First-principles data

Calculations on a methanol molecule adsorbed on the clean (110) surface of IrO2 (not dissociated, surface concentration 0.83E14 cm-2) with RPBE (remark: the thin slab distorts) yield a length of the shortest adsorbate-to-surface O-Ir bond of 2.14 Å.
With rev-vdW-DF2, we obtain for CF3CO adsorbed on O-precovered Ir(111) with 5.8 O atoms per nm² (supercell area of 1.03 nm²) a d(O_ads–Ir_surf), shortest of 2.17 Å, a d(C_ads–Ir_surf), shortest of 1.97 Å, a d(O–C) in the adsorbate of 1.26 Å, a r(C–C) within the adsorbate of 1.55 Å and a maximum C–F bond distance in the adsorbate of 1.35 Å.